SevenNet-l3i5 (machine-learned potential) run on FeNiTi2O6 (R3) finished: bulk elastic modulus = 168 GPa
BLYP+D3(BJ) run on LaFI2 (P63/mmc) finished: bulk elastic modulus = 36 GPa